Computed values

Formula & Symmetry & Theory & Magnetic moment [μB/atom] \\
\hline
CaFe$_3$ZnAl & P2/m, No. 10 & PBEsol+SOC & 1.0 \\